Formula, Space group, System, lab value, Method, Remark, Result
Cs2AgAuI3Cl3, Fmm2, -, -, DFT-HSE06, -, calculated band gap 1.58 eV
Sn3ZnO4, Amm2, -, -, PBE+D3(BJ), -, hole mass (harmonic mean over directions) 0.778 m_e; shear modulus (Hill average) 20.64 GPa; Young's modulus (Hill average) 51.69 GPa; Poisson's ratio (Hill average) 0.252
costibite CoSbS(010) slab, -, 9.7 Å film, -, DFT-PBE, -, mean distance to the nearest neighbour 2.304 Å; distance between the film's outermost nuclei 9.259 Å; shortest distance between two atoms 2.146 Å
YVO4, I41/amd, "(110) surface, 7.5 Å film", -, LDA+U, doubtful: it includes the strain energy of another functional's geometry, surface energy 1.07 J/m²
Rb2Pd3Se4(010) slab, Fddd, 8.3 Å film, -, DFT-PBEsol, -, surface energy 0.78 J/m²
ordered Hf0.75Ti0.25Se2, P2/m, "As_{Se} defect (site 3 of 4), 1 in 16", -, r2SCAN+rVV10, doubtful: it includes the strain energy of another functional's geometry, substitution energy 2.15 eV
α-Cr(001) slab, -, 4.2 Å film, "Cr (bcc, Im-3m): mean surface energy 2.2 J/m²", MACE-MPA-0 (machine-learned potential), -, surface energy 3.21 J/m²
WZ AlAs(11-20) slab, -, 12.0 Å film, -, DFT-r2SCAN, doubtful: it includes the strain energy of another functional's geometry, surface energy 0.78 J/m²
Ge5HfN8, I-4, "Sb substituting for Ge (site 2 of 2), 1 in 10", -, SCAN, doubtful: it includes the strain energy of another functional's geometry, substitution energy 2.48 eV
TiTaO4, I4_1md, -, -, BLYP, -, density of states within about 0.4 eV of the Fermi level 0.444 states/eV per atom; spin polarisation near the Fermi level 62.51 %; largest spin moment on one atom 0.740 μB
HfZrTi2O8, P1, -, -, DFT-PBEsol, -, density 6.511 g/cm³; mean distance to the nearest neighbour 1.985 Å; lattice constant a 4.946 Å; lattice constant b 5.042 Å; lattice constant c 5.115 Å; mean distance from Hf to its 7 nearest neighbours 2.114 Å
fcc Pd(111) slab, -, 4.5 Å film, "Pd (fcc, Fm-3m): mean surface energy 2.1 J/m²", DFT (LDA), doubtful: it includes the strain energy of another functional's geometry, surface energy 1.92 J/m²
FeCoNi2, Pmmm, -, -, DFT-PBE, -, net magnetic moment 1.37 μB per atom
WSSe, R3m, "nanosheet, 2 layers", -, HSEsol, doubtful, electron affinity 3.19 eV
LaBiOSe2(100) slab, P4/nmm, 8.2 Å film, -, PET-OMat-S (machine-learned potential), -, surface energy 0.40 J/m²
rock-salt LiCl, Fm-3m, "(110) surface, 5.4 Å film", "bulk LiCl (rock salt, Fm-3m): band gap 9.4 eV (mostly low-temperature values)", HSE06@PBE, -, calculated band gap 5.86 eV